Simulation summary

formula & space group & system & theory & remark & result \\
\hline
BaPdRhGe2 & I-4m2 & neutral H interstitial, 25-atom cell & vdW-DF2 & - & electronic density of states near the Fermi level (within about 0.4 eV) 0.577 states/eV per atom \\
Rh$_7$Ga & Fm-3m, no. 225 & - & GGA-PBEsol & - & electronic density of states near the Fermi level (within about 0.4 eV) 1.035 states/eV per atom \\
Cu$_4$As(1 1 0) & I4/m, no. 87 & thickness t = 8.2 Å & r²SCAN+D3(BJ) & doubtful: it includes the strain energy of another functional's geometry & specific surface energy 0.61 J/m² \\
PoSe & P4/mmm, no. 123 & - & r²SCAN+SOC & doubtful: it includes the strain energy of another functional's geometry & ΔH$_{mix}$ from the Pm-3m end members Po and Se -78.89 meV per atom \\
Ti$_4$NbC$_4$ & I4/m, no. 87 & Si$_{\mathrm{C}}$ defect, 1 out of 16 & SevenNet-0 (machine-learned potential) & - & substitution energy 2.75 eV \\
RbKCdO2 & I4mm & (110) surface, 8.5 Å film & HSE & - & mean nearest-neighbor separation 2.275 Å; film thickness t from the outermost nuclear positions 5.923 Å; minimum atomic pair distance r$_{min}$ 1.971 Å \\
Ni$_3$Au$_2$CuSn$_6$(10-10) & P-3m1, no. 164 & thickness t = 3.5 Å & HSE & - & calculated E$_{gap}$ 0.00 eV \\
La$_2$ZnGa$_2$ & C2/m, no. 12 & - & r²SCAN & - & electronic density of states near the Fermi level (within about 0.4 eV) 0.598 states/eV per atom \\